DFT results

Task: estimate the HISS result for Hf1 S2 Sn1 Te2 (P3m1, No. 156) (uniaxial strain ε = +3% along [11-20]).
Answer: computed bandgap 0.00 eV

Task: estimate the PBEsol+SOC result for Co1 Cu2 O2 S2 Sr2 (I4/mmm, No. 139).
Answer: computed bandgap 0.00 eV

Task: estimate the PBEsol+DMFT result for V4CoZn (P4/mmm).
Answer: computed bandgap 0.00 eV

Q: What does AM05 give for Ni2 Te1 Y2 (P-6m2, No. 187) (ε_biax = +2% in the (0001) plane)?
A: The computed bandgap is 0.00 eV.